Computed values

compound	system	theory	remark	barrier to hop into a neighbouring Ta vacancy [eV]
B on Ta's site in amorphous Ta39Al14N47	mean over sites	r²SCAN	not checked against measurements; a learned potential made the glass; some hops don't start from their lowest state; sites were chosen for an easy hop of the host's atom	0.78
B_Ta in a-Ni$_{50}$Ta$_{50}$	mean value over the sites sampled	RPBE on r2SCAN geometries	not checked against measurements; a learned potential made the glass; only 1 site gave a value; sites were chosen for an easy hop of the host's atom	0.80
Li_Ta in a-Cu$_{50}$Ta$_{50}$	mean value over the sites sampled	PBEsol on r2SCAN geometries	not checked against measurements; a learned potential made the glass; some hops end in hardly any well; only 1 site gave a value; sites were chosen for an easy hop of the host's atom	0.07
Ge on Ta's site in amorphous Ta50Si20N30	mean over sites	r²SCAN	not checked against measurements; a learned potential made the glass; only 2 sites gave a value; sites were chosen for an easy hop of the host's atom	0.82
Be_Ta in a-TaB$_{2}$	mean value over the sites sampled	r²SCAN	not checked against measurements; a learned potential made the glass; some hops end in hardly any well; only 2 sites gave a value; sites were chosen for an easy hop of the host's atom	0.57
Be_Ta in a-Ta$_{39}$Al$_{14}$N$_{47}$	mean value over the sites sampled	r²SCAN	not checked against measurements; a learned potential made the glass; only 2 sites gave a value; sites were chosen for an easy hop of the host's atom	0.25